crystal  case  theory  remark  specific resistance added to the clean boundary's [fΩ m²]  specific resistance [fΩ m²]  mean electron reflection probability [%]  Landauer conductance per area [×10¹⁵ S/m²]
Si at the Σ13 (510)[001] symmetric tilt grain boundary in bcc Mo  interstitial, 1.32 solute atoms per nm²  r2SCAN + Landauer transport  this method missed its lab check on pure metals' clean boundaries; may not be converged  0.047  0.635  43.9  0.6918
interstitial C at the Σ3 (111)[1-10] symmetric tilt grain boundary in CsCl-type RuAl  1.62 solute atoms per nm²  LAK + Landauer transport  the same calculation in r2SCAN missed its lab check on pure metals' clean boundaries; the solute hardly binds there; the solute's site lies off the boundary plane; may not be converged  0.060  1.59  68.8  0.4322
Σ11 (113)[1-10] symmetric tilt grain boundary of CaF2-structured CoSi$_{2}$ with substitutional Ta on Si sites  1.07 solute atoms per nm²  r2SCAN + Landauer transport  this method missed its lab check on pure metals' clean boundaries; may not be converged  0.49  2.48  66.5  0.2686
Mo at the Σ5 [001] symmetric tilt grain boundary with (210) boundary plane in fcc Ir  substituting for Ir, 1.21 solute atoms per nm²  r2SCAN + Landauer transport  this method missed its lab check on pure metals' clean boundaries; may not be converged  0.070  0.526  51.9  0.9872
Cl substituting for Ni at the (111) twin boundary in MnP-type NiSi  2.63 solute atoms per nm²  LAK + Landauer transport  the same calculation in r2SCAN missed its lab check on pure metals' clean boundaries; may not be converged  0.41  2.03  55.3  0.2716
P-decorated Σ3(111)/[1-10] coherent twin GB in fcc-Cu  substituting for Cu, 3.01 solute atoms per nm²  LAK + Landauer transport  the same calculation in r2SCAN missed its lab check on pure metals' clean boundaries; the solute hardly binds there; the solute's site lies off the boundary plane; may not be converged  0.23  0.255  22.2  0.8677
Mo-decorated (10-13)[1-210] symmetric tilt grain boundary in hcp Ru  substituting for Ru, 1.5 solute atoms per nm²  LAK + Landauer transport  the same calculation in r2SCAN missed its lab check on pure metals' clean boundaries; may not be converged  0.033  0.351  38.4  1.093
symmetric Σ5 [001] tilt grain boundary on the (210) plane of CsCl-type NiAl containing P in place of Ni  2.73 solute atoms per nm²  PBEsol + Landauer transport  the same calculation in r2SCAN missed its lab check on pure metals' clean boundaries; may not be converged  0.361  1.14  53.9  0.4713
Sn substituting for Mo at the (112)[1-10] symmetric tilt grain boundary in C11b MoSi2  4.89 solute atoms per nm²  r2SCAN + Landauer transport  this method missed its lab check on pure metals' clean boundaries; the solute changed the boundary's structure; may not be converged; sensitive to the cell, as the crystal has few channels  7.2  22.0  74.1  0.03365
F at the symmetric Σ11 (113)[1-10] tilt GB in face-centered cubic Rh  substituting for Rh, 1.19 solute atoms per nm²  PBEsol + Landauer transport  the same calculation in r2SCAN missed its lab check on pure metals' clean boundaries; may not be converged  0.053  0.254  37.4  1.470
Si on the Al site at the Σ5 (210)[001] symmetric tilt grain boundary of L1_2 Al$_{3}$Sc  0.89 solute atoms per nm²  PBEsol + Landauer transport  the same calculation in r2SCAN missed its lab check on pure metals' clean boundaries; may not be converged  0.070  1.55  47.3  0.3053
Ta substituted for Si at the (011) twin boundary in TiSi$_{2}$ (C54 structure)  0.88 solute atoms per nm², with a the shortest axis and c the longest  PBEsol + Landauer transport  the same calculation in r2SCAN missed its lab check on pure metals' clean boundaries; may not be converged  0.292  1.08  39.7  0.3689